First-principles data

Sm2ThAlC (space group P4_2/mmc, tetragonal) / r²SCAN / E_f -0.36 eV per atom
Lu4C3 (space group I-43d, cubic) / HSE / E_f -0.38 eV per atom
LaNiGe (space group P-6m2, hexagonal) / r²SCAN / E_f -0.74 eV per atom
Mg2PBr (space group R-3m, rhombohedral) / r²SCAN / E_f -1.11 eV per atom
Sc3ZrMo4C8 (space group P-3m1, trigonal) / GGA-PBEsol / E_f -0.49 eV per atom
Na7P5O16 (space group P1, triclinic) / r2SCAN+rVV10 / E_f -2.38 eV per atom
LiAs2PO7 (space group P21) / r²SCAN / E_f -1.76 eV per atom
AgPbSF (space group P4/nmm) / r2SCAN+rVV10 / E_f -1.18 eV per atom
cubic platinum dibismuthide / r2SCAN+rVV10 / E_f -0.27 eV per atom
RbCu4TeS2 (space group P4/mmm) / r²SCAN / E_f -0.49 eV per atom
LiNiSb (space group F-43m, cubic) / GGA-PBEsol / E_f -0.35 eV per atom
tetragonal rubidium hexabromotellurate / r2SCAN+rVV10 / E_f -1.19 eV per atom